DFT results

Hf2ZrAg (P4/mmm) by PBEsol → bulk modulus K 117 GPa
zinc-blende AlP by PBEsol → E_f -0.57 eV/atom [measured: formation enthalpy -164.4 kJ/mol (cubic, 298 K)]
tetragonal Ti4IrAu (P4/mmm, tetragonal) by PBEsol+SOC → electronic DOS in a window of about ±0.2 eV centered on the Fermi energy 0.503 states/eV per atom
BaLu2O4 (Fd-3m) by r2SCAN+D3(BJ)-ATM → cell volume per atom 16.6 A^3/atom
orthorhombic Rb2GeClBr3 (Immm, orthorhombic) by PBEsol → CBM effective mass 0.16 m_e
tetragonal Tl2SBr2Cl4 (I4/mmm, tetragonal) by LAK → E_f -0.72 eV/atom
monoclinic Ag3SbTe4 (C2/m, monoclinic) by r2SCAN → cell length a 11.76 Å, lattice parameter b 8.447 Å, c lattice constant 4.336 Å, density 7.372 g/cm^3, mean NN distance 2.863 Å, lattice parameter β (conventional cell) 90.90 °
trigonal Be3HgS3Se (P3m1, trigonal) by r2SCAN+SOC → hole effective mass (harmonic mean over directions) 0.744 m_e